Calculated properties

When ordered Mg₀.₇₅Zn₀.₂₅Se in Cm, No. 8 is calculated with PET-OMAD-S (machine-learned potential), the shear modulus (Hill average) is 15.04 GPa, the Young's modulus (Hill average) is 40.92 GPa, the highest zone-centre vibration of the computed cell is 311.7 cm⁻¹, the energy of mixing from ZnSe and MgSe in the P63mc structure is 12.69 meV/atom, the Poisson's ratio (Hill average) is 0.361 and the longitudinal speed of sound in a polycrystal is 4.292 km/s.